Simulation summary

- NiAuSn6 in R-3: r2SCAN+rVV10 DOS near EF (about ±0.2 eV) 0.379 states/eV per atom
- Sn2SiN4 in Imma: DFT-PBEsol Vickers hardness HV from an empirical formula 18.25 GPa, longitudinal sound speed in the polycrystalline material 7.428 km/s, transverse wave speed cT in a polycrystalline solid 4.266 km/s, Debye characteristic temperature from elastic data 625.2 K
- YTaN2 in R-3m: DFT (LDA) DOS near EF (about ±0.4 eV) 0.334 states/eV per atom
- Ti6BP2 in P-62m: PET-OMat-S (machine-learned potential) enthalpy of formation -0.91 eV atom⁻¹
- HfVGaN in P-3m1, neutral N vacancy (Vac(N)) (next to 6 V), 32 atoms/cell: DFT-r2SCAN average outward displacement of the defect's nearest neighbors -0.028 Å, max. displacement of host atoms 0.032 Å
- K2SrZn2Se4 in C2/m: DFT-r2SCAN enthalpy of formation -1.38 eV atom⁻¹
- SrO3 in Aea2, (100) surface, 17.6 Å film: DFT-HSE06 mean nearest-neighbour distance 1.696 Å, film thickness measured between the outermost atomic centers 16.45 Å, shortest nearest-neighbor distance 1.419 Å
- SnPb in I-4m2: MS2 volume 28.9 Å3/atom
- ScAuAg in P4/nmm: r2SCAN+SOC enthalpy of formation -0.64 eV atom⁻¹
- (11-20) KTlO2 surface in R-3m, 6.9 Å slab: DFT-HSE06 theoretical minimum direct band gap 2.913 eV
- (110) Ti2NbZn3 surface in P4/mmm, 4.0 Å slab: r2SCAN+D3(BJ) theoretical bandgap 0.00 eV
- Hf4N5 in I4/m, neutral N vacancy (VN) (4-fold site), 36 atoms/cell: DFT-HSE06 DOS near EF (about ±0.4 eV) 0.198 states/eV per atom